Calculated properties

With r2SCAN, we obtain for GdLuY2RuBr5 (space group P1) a mass density of 5.59 g/cm³, an E$_{hull}$ (compound itself excluded from the hull) of 36 meV per atom, a cohesive energy E$_c$ of 4.52 eV/atom and a D(E$_F$) of 0.21 per eV per atom.
Calculations on molybdenum nickel phosphide (Mo$_5$NiP$_2$) (space group No. 81) with r2SCAN+rVV10 yield a mass density of 9.04 g/cm³, an E$_{hull}$ (compound itself excluded from the hull) of 28 meV per atom, a cohesive energy E$_c$ of 5.63 eV/atom and a D(E$_F$) of 0.59 per eV per atom.
As measured, CuO (tenorite, C2/c) has a density of 6.5 g/cm³. With r2SCAN+U, we obtain for cupric oxide (CuO) (space group No. 57) a mass density of 6.52 g/cm³ and an E$_{hull}$ (compound itself excluded from the hull) of 29 meV per atom.
With r2SCAN, we obtain for titanium gallium silicide (TiGa$_3$Si$_2$) (space group No. 65) a mass density of 5.13 g/cm³, an E$_{hull}$ (compound itself excluded from the hull) of 54 meV per atom, a cohesive energy E$_c$ of 3.98 eV/atom and a D(E$_F$) of 0.27 per eV per atom.
With r2SCAN, we obtain for the Y-Pt compound Y$_5$Pt$_3$ (space group No. 38) (no spin) a mass density of 8.42 g/cm³, a cohesive energy E$_c$ of 5.65 eV/atom and a D(E$_F$) of 0.684 per eV per atom.
Calculations on tantalum niobium selenide (TaNb$_2$Se$_5$) (space group No. 1) with r2SCAN+rVV10 yield a mass density of 7.70 g/cm³, an E$_{hull}$ (compound itself excluded from the hull) of 15 meV per atom, a cohesive energy E$_c$ of 5.42 eV/atom and a D(E$_F$) of 0.12 per eV per atom.
With r2SCAN+rVV10, we obtain for CoSiTe$_4$ (space group No. 4) a mass density of 6.42 g/cm³, an E$_{hull}$ (compound itself excluded from the hull) of 153 meV per atom, a cohesive energy E$_c$ of 3.32 eV/atom and a D(E$_F$) of 0.45 per eV per atom.
Calculations on Rh$_2$MnO$_5$H (space group No. 187) with r2SCAN+rVV10 yield a mass density of 6.47 g/cm³ and a cohesive energy E$_c$ of 4.81 eV/atom.